Computed values

Crystal	Symmetry	Theory	Result
Gd2SBr2	R-3m	r2SCAN+rVV10	computed energy band gap 0.00 eV
Mg$_3$ZnSe$_4$	Pmn2$_1$	G0W0 from r2SCAN (with r2SCAN's spin-orbit coupling added)	computed direct QP gap (G₀W₀+SOC) 3.99 eV; computed offset of the smallest direct gap above the band gap in G0W0 with SOC 0.00 eV
monoclinic distrontium silicate(10$\bar{1}$)	-	r2SCAN meta-GGA	surface energy 0.90 J/m^2
Pt15AlSn4	P4/mmm	r2SCAN meta-GGA	magnetic moment per atom 0.00 μB per atom
Cd4Te2SeS	I-42m	HSE06 with spin-orbit coupling	computed energy band gap 1.14 eV
In$_2$V$_2$O$_7$	C2/m	r2SCAN+U	compression modulus 133 GPa
TaW$_7$	Im$\bar{3}$m	r2SCAN meta-GGA	computed energy band gap 0.00 eV
Sr$_2$Mg$_{13}$Zn$_4$	C2/m	r2SCAN+rVV10	volume per atom 22.6 Å³/atom